Calculated properties

MoVGe4 (space group P21/m, monoclinic) / DFT-PBEsol / density of states within about 0.4 eV of the Fermi level 0.431 states/eV per atom
SnHf3Se3S5 (space group Cm, monoclinic) / DFT-PBE / density of states within about 0.4 eV of the Fermi level 0.136 states/eV per atom